First-principles data

rev-vdW-DF2 predicts that CH₃N(C)CH₂CHCH₂/Ni(111) (remark: this method missed its lab check) has a ΔEf (vs. CH₄(g), NH₃(g), H₂(g)) of 4.35 eV.
rev-vdW-DF2 gives MoF adsorbed on Si-terminated hexagonal MoSi2(10-11) (remark: this method missed its lab check) a formation energy with Mo(s), HF(g) and H₂(g) as reference states of -0.80 eV.
rev-vdW-DF2 predicts that CH₃C(O)CC(CH₃)O/Ir(211) (remark: this method missed its lab check) has a ΔEf (vs. CH₄(g), H₂O(g), H₂(g)) of 3.57 eV.
rev-vdW-DF2 gives COOH adsorbed on the Ru(0001) surface with 1.3 preadsorbed Cp ligands per nm² (in-plane cell area 1.59 nm²) (remark: this method missed its lab check on clean surfaces) a ΔEf (vs. H₂O(g), CH₄(g), H₂(g)) of 0.89 eV.
RPBE//rev-vdW-DF2 gives BOC(CH3)(CHC(CH3)(O)) adsorbed on Rh(111) (remark: the same calculation in rev-vdW-DF2 missed its lab check) an energy of formation from BH₃(g), H₂O(g), CH₄(g) and H₂(g) of 4.75 eV.
r2SCAN+rVV10//rev-vdW-DF2 predicts that CH2CC adsorbed on Si-terminated C49-TiSi2(021) (axes a < c < b) (remark: the same calculation in rev-vdW-DF2 missed its lab check) has an energy of formation from CH₄(g) and H₂(g) of 4.08 eV.
optB88-vdW//rev-vdW-DF2 predicts that CH3CH2CH2 adsorbed on Al-terminated γ-TiAl(110) (remark: the same calculation in rev-vdW-DF2 missed its lab check) has an energy of formation from CH₄(g) and H₂(g) of 1.75 eV.
DFT (PBEsol) predicts that the Mo self-adatom on the (310) face of BCC Mo (larger supercell (156 sites), unreconstructed surface) (remark: not checked against measurements) has a bulk-referenced formation energy of 0.31 eV.
r2SCAN meta-GGA gives V_O defect in the interface region of a-Al₂O₃ on a-InGaZn₄O₇ (layer: amorphous InGaZn₄O₇, distance from interface 1: 6.4 Å, bonded atoms: 1 Ga + 1 In + 2 Zn, Fermi level: VBM of a-InGaZn₄O₇, reference: O₂ molecules) (remark: one site in one model; not checked against measurements) a formation energy, charge state +1 of 2.41 eV and a formation energy, charge state 0 of 3.38 eV.
HSE06 hybrid DFT predicts that interstitial H near the Si(001)/Si₄O₅N₂ interface (0.5 Å into the Si from interface 2, bonded to 1 N at charge +1, bonded to 1 Si at charge -1, Fermi level at the VBM of Si, against H2 molecules) (remark: one site in one model; not checked against measurements) has a formation energy, charge state 0 of 1.25 eV and a formation energy, charge state -1 of 1.95 eV.
HISS predicts that Cl interstitial in amorphous InGaZnO₄ (cooling rate 3 K/ps) (site where it sits as a chloride ion in charge state -1, Cl bonded to Zn at 2.33 Å and Ga at 2.35 Å, EF at the CBM, relative to ½Cl₂) (remark: a learned potential made the glass; not checked against measurements; one site in one model) has a formation energy of the defect in the -1 charge state of -0.90 eV.
DD-PBE0 predicts that fluorine incorporated in place of oxygen in an amorphous oxide of In, Ga and Zn in the atomic ratio 3:1:1 (O site originally coordinated by three Zn (1.96, 2.06, 2.14 Å) and one In (2.08 Å), EF at the CBM, relative to ½F₂ and ½O₂) (remark: a learned potential made the glass; not checked against measurements; one site in one model; the ion has left its site, so it's more like an interstitial near a neutral vacancy) has a formation energy of the defect in the -1 charge state of -0.16 eV.